First-principles data

Q: What does r2SCAN+D3(BJ) give for TaMoSSe3 [P-3m1] (at 8 GPa)?
A: The elastic constant C33 is 161.4 GPa, the elastic constant C44 is 28.46 GPa and the Poisson's ratio (Hill average) is 0.285.